SnSe doped to 10^19.68 cm⁻³ with thallium and grown at 600 °C with the anion chemical potential a fraction 1 of the way from the anion-poor to the anion-rich limit by HSE (33% exact exchange) -> acceptor level above the valence band maximum 0.00324 eV
LaY2O3Br3 [C2/m, No. 12] by DD-r2SCANH with spin-orbit coupling -> calculated VBM–CBM gap 6.75 eV
GaIn3As4 at +2% strain by HSE with spin-orbit coupling, exact exchange interpolated by composition -> min(ΔE_ΓX, ΔE_ΓL) 0.703 eV
LiMgPdSb [F-43m, No. 216] by r2SCAN+rVV10 -> ρ 6.14 g/cm3, E_coh 3.14 eV per atom, electronic DOS g(E_F) 0.30 per eV per atom